When a surface Al atom (bonded to 3 O, and to Cl of the adsorbate; 0.3 Å below the adsorbate-free surface's top heavy atom) beside intact adsorbed SiH2Cl2 on bare a-Al<sub>2</sub>O<sub>3</sub> surface (adsorbate coverage of 0.90 per nm²) is calculated with PBEsol ΔSCF on r2SCAN+rVV10 geometries (remark: its lab check passed, but had no case like this; one small patch, and a learned potential made the glass; at best metastable, as a reacted form is lower), the Al 2p3/2 core-level shift with respect to the substrate line is -0.27 eV.
When a surface Al atom (bonded to 3 N, and to Cl of the adsorbate; level with the adsorbate-free surface's top heavy atom; Al-N 1.79 to 1.90 Å, Al-adsorbate Cl 2.26 Å; one of 2 alike) beside the adsorbed product of the step TiCl4 → TiCl3* + Cl* on pristine AlN (10-10) facet (adsorbate coverage of 1.08 per nm²) is calculated with HSE06 ΔSCF on r2SCAN+rVV10 geometries (remark: its lab check passed, but had no case like this; the product may have lower forms), the Al 2p3/2 core-level shift with respect to the substrate line is 0.39 eV.